First-principles data

At the SevenNet-0 (machine-learned potential) level, Sr2ZnNSb (P21/m) shows a formation energy per atom of -0.8 eV/atom.
According to r2SCAN+rVV10, Ba2MgZnN (No. 123) has a formation energy per atom of -0.3 eV/atom.
At the GGA-PBEsol level, GePbC (I41md) shows a formation energy per atom of 0.9 eV/atom.
According to MACE-MPA-0 (machine-learned potential), Co8InSiAl6 (No. 69) has a formation energy per atom of -0.5 eV/atom.